hexagonal Li₇Mg (P-6m2, #187), point defect v_Li⁰ (site 3 of 3), in the magnesium-rich limit, using a cell of 48 atoms
functional: r2SCAN
E_f: 0.79 eV

trigonal Hf₃S₄Se₂ (P-3m1, #164), point defect Hᵢ⁰, 36-atom supercell, referenced to the pure elements
functional: AM05
remark: doubtful: it includes the strain energy of another functional's geometry
E_f: 0.75 eV

orthorhombic SnSiO₄ (Cmmm, #65), point defect Sn_Si⁰, in-plane biaxial strain of +1.5%, (010)-oriented ({110} in the tetragonal setting), supercell size 24 atoms, elemental reference states
functional: LDA
remark: doubtful: it includes the strain energy of another functional's geometry
E_f: 3.06 eV

zinc-blende AlAs, point defect v_Al⁰, in the aluminum-rich limit, using a cell of 32 atoms
functional: PBEsol
E_f: 4.16 eV

monoclinic ZrSnTe₄ (P2/m, #10), point defect Sn_Te⁰ (next to 2 Sn and 1 Zr), 24-atom supercell, referenced to the pure elements
functional: PET-OMAD-S (machine-learned potential)
remark: doubtful: it includes the strain energy of another functional's geometry
E_f: 0.39 eV

fluorite-type Al2Cu (Fm-3m), neutral Cu vacancy, 24-atom cell, Al-rich
functional: vdW-DF-C09
remark: doubtful: it includes the strain energy of another functional's geometry
E_f: 1.11 eV

ferroelectric LiTaO3 (R3c), neutral Ta vacancy, 40-atom cell, from the pure elements
functional: MACE-MPA-0+D3(BJ) (machine-learned potential)
E_f: 17.97 eV

orthorhombic Si (Cmcm, #63), point defect v_Si⁰ (site 2 of 2), in-plane strain: +1% biaxial, plane: (11-20), cell size: 32 atoms, μ_i = μ_i(pure element)
functional: PW91
remark: doubtful: it includes the strain energy of another functional's geometry
E_f: 3.03 eV

tetragonal SnWO₄ (I4₁md, #109), point defect v_W⁰, 24-atom supercell, referenced to the pure elements
functional: PBEsol
E_f: 1.83 eV

As (Cmce), neutral As interstitial, 24-atom cell, from the pure elements
functional: r2SCAN
remark: doubtful: it includes the strain energy of another functional's geometry
E_f: 3.23 eV

Laves phase KBi₂, point defect Biᵢ⁰, in the bismuth-rich limit, using a cell of 24 atoms
functional: PBE
remark: doubtful: the k-mesh, or the interpolation on it, may be too coarse
E_f: 2.05 eV

monoclinic In₅AlAs₆ (Cm, #8), point defect Alᵢ⁰, 36-atom supercell, referenced to the pure elements
functional: r2SCAN+D3(BJ)-ATM
E_f: 3.28 eV

rhombohedral Li₂TaNbO₆ (R3, #146), point defect Oᵢ⁰, 40-atom supercell, referenced to the pure elements
functional: LDA
remark: doubtful: it includes the strain energy of another functional's geometry
E_f: 1.05 eV

monoclinic GeBiSbTe₄ (C2/m, #12), point defect Oᵢ⁰, 42-atom supercell, referenced to the pure elements
functional: MACE-MPA-0 (machine-learned potential)
remark: doubtful: it includes the strain energy of another functional's geometry
E_f: -0.96 eV

trigonal Ti₂Si₃C₅ (P3m1, #156), point defect v_C⁰ (site 2 of 5), 30-atom supercell, referenced to the pure elements
functional: MACE-MPA-0 (machine-learned potential)
E_f: 1.65 eV

trigonal InAl₂P₂As (P3m1, #156), point defect Oᵢ⁰, 24-atom supercell, referenced to the pure elements
functional: vdW-DF2
remark: doubtful: it includes the strain energy of another functional's geometry
E_f: -1.75 eV

tetragonal Hf₃ZrO₈ (I-42m, #121), point defect Zr_Hf⁰ (site 2 of 2), 48-atom supercell, referenced to the pure elements
functional: PBEsol
remark: doubtful: it includes the strain energy of another functional's geometry
E_f: 0.28 eV

tetragonal ZrAl₃, point defect v_Zr⁰, in the aluminum-rich limit, using a cell of 40 atoms
functional: rSCAN
remark: doubtful: it includes the strain energy of another functional's geometry
E_f: 0.72 eV

tetragonal Sr₂CaTa₃O₉ (P4/mmm, #123), point defect Ca_Sr⁰, 30-atom supercell, referenced to the pure elements
functional: MACE-MPA-0 (machine-learned potential)
E_f: 0.34 eV

fluorite-type CoSi2 (Fm-3m), neutral Co-on-Si antisite, 24-atom cell, Si-rich
functional: revPBE
remark: doubtful: it includes the strain energy of another functional's geometry
E_f: 2.07 eV

monoclinic As₂Te₃ (C2/m, #12), point defect Teᵢ⁰, in the tellurium-rich limit, using a cell of 30 atoms
functional: PBE+D3(BJ)
remark: doubtful
E_f: 2.43 eV

trigonal MgZnO₂ (P3m1, #156), point defect v_Zn⁰, in-plane strain: +2% biaxial, plane: (0001), cell size: 36 atoms, μ_i = μ_i(pure element)
functional: PBE
remark: doubtful: it includes the strain energy of another functional's geometry
E_f: 5.94 eV

3C-SiC (F-43m), neutral Si vacancy, 54-atom cell, C-rich
functional: PBEsol
E_f: 7.17 eV

rutile-type IrO₂, point defect v_Ir⁰, in the oxygen-rich limit, using a cell of 24 atoms
functional: r2SCAN+rVV10
remark: doubtful: it includes the strain energy of another functional's geometry
E_f: 1.09 eV